We ran DFT-r2SCAN on SnGe (F-43m) and found that its theoretical density is 5.52 g/cc, its formation energy with respect to competing phases is 30 meV/atom, its atomization energy per atom is 3.54 eV/atom and its density of states at the Fermi energy is 0.00 per eV per atom. When Ba3Pt8Tl (R3m) is calculated with DFT-r2SCAN, the theoretical density is 14.59 g/cc, the formation energy with respect to competing phases is -27 meV/atom, the atomization energy per atom is 5.20 eV/atom and the density of states at the Fermi energy is 0.26 per eV per atom. When rutile NbO2 (P42/mnm) is calculated with DFT-r2SCAN, the theoretical density is 5.87 g/cc, the formation energy with respect to competing phases is 51 meV/atom, the atomization energy per atom is 6.78 eV/atom and the density of states at the Fermi energy is 0.48 per eV per atom. Experiment gives it a density of 5.9 g/cm³ (rutile type). Experiment gives NbO2 (tetragonal, I41/a) a cohesive energy of 6.9272 eV per atom (0 K). When Hg8Tl (I4/mmm) is calculated with r²SCAN+rVV10, the theoretical density is 13.03 g/cc, the formation energy with respect to competing phases is -3 meV/atom, the atomization energy per atom is 0.95 eV/atom and the density of states at the Fermi energy is 0.20 per eV per atom. When 2H-NbSe2 (P63/mmc) (spin polarisation off) is calculated with r²SCAN+rVV10, the theoretical density is 6.33 g/cc, the atomization energy per atom is 5.05 eV/atom and the density of states at the Fermi energy is 0.924 per eV per atom. Measurements on NbSe2 (P63/mmc) find a density of 6.28 g/cm³. We ran r²SCAN+rVV10 on NiAl15Sb12As4 (R3m) and found that its theoretical density is 4.25 g/cc, its formation energy with respect to competing phases is 94 meV/atom, its atomization energy per atom is 3.59 eV/atom and its density of states at the Fermi energy is 0.15 per eV per atom. We ran r²SCAN+U on Mg14CdFeSi8O32 (P-1) and found that its theoretical density is 3.51 g/cc and its formation energy with respect to competing phases is 10 meV/atom. We ran DFT-PBEsol on Pt2Ga3 (P-3m1) and found that its theoretical density is 12.24 g/cc, its formation energy with respect to competing phases is 5 meV/atom and its density of states at the Fermi energy is 0.22 per eV per atom.